First-principles data

Crystal; Case; Functional; Remark; Result
In-Ga-Zn oxide (amorphous, 2:1:3 metal atomic ratio); "O atom (bonded to 4 Zn; 2.44 Å from the defect) at interstitial H (charge -1; as H on metal; nearest metals Zn at 1.6 Å, Zn at 1.7 Å, Zn at 2.8 Å, Zn at 2.8 Å and Ga at 3.0 Å)"; LAK on r2SCAN geometries; "such values missed their lab check; a learned potential made the glass; usually not the lowest form at this charge"; ¹⁷O quadrupolar coupling constant C_Q -2.57 MHz
amorphous ternary oxide containing indium and gallium in a mole ratio of 1 to 5; O atom (bonded to 1 In and 3 Ga at 1.86 to 2.40 Å), quenched sample no. 7, free of defects; r2SCAN meta-GGA; "such values missed their lab check; a learned potential made the glass; the sign means little, as η is near 1"; "¹⁷O quadrupolar coupling constant C_Q 2.54 MHz; quadrupolar asymmetry 0.93"
Ga₂O₃ in the amorphous state; O atom (bonded to 3 Ga at 1.86 to 2.03 Å), quenched sample no. 6, free of defects; r2SCAN meta-GGA; "such values missed their lab check; a learned potential made the glass"; "¹⁷O quadrupolar coupling constant C_Q 4.02 MHz; quadrupolar asymmetry 0.46"
In-Ga-Zn oxide (amorphous, 1:4:1 metal atomic ratio); "O atom (bonded to 2 Ga and 1 Zn; 3.06 Å from the defect) at an O vacancy (charge +2; the missing O was bonded to 1 In, 1 Ga and 1 Zn; nearest metals Zn at 2.2 Å, In at 2.4 Å, Ga at 2.7 Å, Ga at 3.2 Å and Ga at 3.8 Å)"; HSE06 on r2SCAN geometries; "such values missed their lab check; a learned potential made the glass"; ¹⁷O quadrupolar coupling constant C_Q 6.29 MHz
amorphous In-Ga-Zn oxide (In:Ga:Zn = 3:2:1); O atom (bonded to 3 In and 1 Zn at 2.09 to 2.19 Å), defect-free, quenched sample 4; HSE06 on r2SCAN geometries; "such values missed their lab check; a learned potential made the glass"; ¹⁷O quadrupolar coupling constant C_Q -2.79 MHz
amorphous In-Zn oxide (In:Zn = 2:1); "O atom (bonded to 2 In and 2 Zn; 3.70 Å from the defect) at interstitial H (charge -1; as H on metal; nearest metals Zn at 1.6 Å, Zn at 2.2 Å, Zn at 2.7 Å, In at 2.8 Å and Zn at 3.0 Å)"; r2SCAN meta-GGA; "such values missed their lab check; a learned potential made the glass; usually not the lowest form at this charge; includes a lasting rearrangement of the glass"; "¹⁷O quadrupolar coupling constant C_Q -2.48 MHz; quadrupolar asymmetry 0.42"
amorphous ternary oxide containing indium and zinc in a mole ratio of 1 to 5; O atom (bonded to 1 In and 3 Zn at 2.01 to 2.13 Å), quenched sample no. 4, free of defects; HSE06 on r2SCAN geometries; "such values missed their lab check; a learned potential made the glass"; ¹⁷O quadrupolar coupling constant C_Q -3.74 MHz
amorphous ternary oxide containing gallium and zinc in a mole ratio of 5 to 1; "O atom (bonded to 3 Ga; 2.50 Å from the defect) (the higher in coupling of 2 such) at an O vacancy holding two H (charge +2; as one H on metal and a hydroxyl; the missing O was bonded to 3 Ga; nearest metals Ga at 1.8 Å, Ga at 2.0 Å, Ga at 2.2 Å, Ga at 3.1 Å and Zn at 3.6 Å)"; r2SCAN meta-GGA; "such values missed their lab check; a learned potential made the glass"; "¹⁷O quadrupolar coupling constant C_Q 4.31 MHz; quadrupolar asymmetry 0.21"
amorphous ternary oxide containing indium and gallium in a mole ratio of 2 to 1; "O atom (bonded to 2 In and 1 Ga; to 3 In without the defect; 3.18 Å from the defect) at interstitial H (charge -1; as a hydroxyl; nearest metals In at 2.8 Å, In at 2.8 Å, In at 3.0 Å, In at 3.0 Å and In at 3.2 Å)"; LAK on r2SCAN geometries; "such values missed their lab check; a learned potential made the glass; metals trap two of the electrons, and in HSE06 such forms are almost never as stable as charge +1; includes a lasting rearrangement of the glass"; ¹⁷O quadrupolar coupling constant C_Q 3.63 MHz